{"compound": "substrate-free ZrO2 film 6 cation layers thick, cut parallel to the (101) plane of the tetragonal P42/nmc crystal", "system": "indexed on a 3.6 × 3.6 × 5.2 Å cell, clean surfaces, 1 Sn substituting for Zr per 45 Å² cell, dopants in the subsurface cation layer", "method": "r²SCAN+rVV10", "remark": "this method missed its lab check", "segregation energy from the film's middle (negative if favorable) [eV per Sn]": -0.030}